Computed values

Within r2SCAN meta-GGA, La4SiO2 (space group Cmcm) is found to have a C11 of 130 GPa, a C12 of 52.4 GPa, a C13 of 55.4 GPa, a C22 of 124 GPa, a C23 of 61.8 GPa and a C33 of 134 GPa.